First-principles data

Formula, Method, Interfacial energy γ [J/m2]
Ag/AlP(001) stack, r2SCAN, 1.20
NiSi/Cd2SeTe(110) stack, r2SCAN, 1.32
PtGa2/ZnTe(001) stack, r2SCAN, 0.754
Yb/AlGaSb2(110) stack, r2SCAN, -2.34
Gd3Si5/InAlAs2(001) stack, r2SCAN, 0.0652
GdSi/ZnSe(001) stack, r2SCAN, -1.16
PdIn/CdTe(001) stack, r2SCAN, 0.535
NbSi2 on GaAs(001), r2SCAN, 1.46
Hf/Ge(110) stack, r2SCAN, -0.953
VSi2/GaSb(110) stack, r2SCAN, 1.38
Li on InAlP2(001), r2SCAN, -2.48
"Gd3Si5/Si(110) stack, with S segregation", r2SCAN, 0.524
TiGe2/Cd2SeTe(001) stack, r2SCAN, 0.706
TiSi2 on CdTe(110), r2SCAN, 1.10
Lu3Si5/CdTe(001) stack, r2SCAN, -0.306
Hf/Cd2SeTe(001) stack, r2SCAN, -0.313